Computed values

Formula & Space group & System & expt. & Functional & Computed energy band gap [eV] \\
\hline
ZnAl₂GeN₄ & No. 6 & - & - & GW (G0W0@r2SCAN) & 3.38 \\
2H-TaS₂ & - & +3% equibiaxial strain in (0001) & - & rSCAN & 0.00 \\
Cs3SeO4F & P-43m & - & - & DFT (r2SCAN) & 4.81 \\
SrCaMgAsBi & No. 36 & at the lattice parameters of SrCaMgAsSb & - & DD-RSH-CAM & 1.35 \\
Mg₃Cu₃Ge & No. 166 & - & - & hybrid DFT (HSE06) & 0.00 \\
PbMgCd₂Zn₂Se₆ & No. 8 & - & - & DFT (r2SCAN) & 1.79 \\
rock salt CdS & No. 225 & - & CdS (wurtzite, zincblende): band gap 2.42 eV (300 K, direct) & TASK & 1.29 \\
ordered Cd₀.₂₅Hg₀.₂₅Zn₀.₅S & No. 8 & +1.5% [010] uniaxial strain & - & sX-LDA & 1.76 \\